Calculations on triclinic C12H16NiO2S8 [P-1, no. 2] with rVV10 yield a lowest optical phonon at the zone centre (negative if imaginary) of 46.80 cm⁻¹.
With MACE-MPA-0 (machine-learned potential), we obtain for orthorhombic Sc3MgS [Cmmm, no. 65] a lowest optical phonon at the zone centre (negative if imaginary) of 61.39 cm⁻¹.